Task: estimate the HSE06 hybrid DFT result for C on Si's site next to Cl on C's site in 4H-SiC (space group P63mc) (4H polytype, charge 0, spin 1/2, on the hexagonal site of C and the quasi-cubic site of Si, about Cs symmetry, nucleus: C with 4 Si at 1.83 to 1.89 Å, 1.83 Å from the atom with the most spin).
Answer: smallest-magnitude principal component of the carbon-13 HFC tensor 24.7 MHz, middle principal component of the carbon-13 HFC tensor (ordered by magnitude) 24.9 MHz, A(¹³C) principal value (largest in magnitude) 30.7 MHz and core polarisation term of the ¹³C isotropic HFCC -0.12 MHz